DFT results

Crystal, Symmetry, Theory, Result
monoclinic Ag₂TiF₇, No. 15, r2SCAN, field gradient Vzz (Ag) 6.92 ×10²¹ V/m²; field gradient's asymmetry (Ag) 0.32; field gradient Vzz (Ti) -5.48 ×10²¹ V/m²; field gradient's asymmetry (Ti) 0.32; quadrupole coupling size (Ti) 32.7 MHz; highest NQR line (Ti) 6.93 MHz
monoclinic Ca₃Cu₄Zn₂, No. 12, r2SCAN, width of hyperbolic range 0.00 eV; mean interband ε2 from 800 to 2500 nm 31
Nb4InC2O, P-6m2, r2SCAN, width of hyperbolic range 0.00 eV; mean interband ε2 from 800 to 2500 nm 38
cubic V₆CoSi, No. 200, r2SCAN, field gradient Vzz (V) 3.38 ×10²¹ V/m²; field gradient's asymmetry (V) 0.76; quadrupole coupling size (V) 4.25 MHz; highest NQR line (V) 0.855 MHz; field gradient Vzz (Co) 0.79 ×10²¹ V/m²; field gradient's asymmetry (Co) 0.72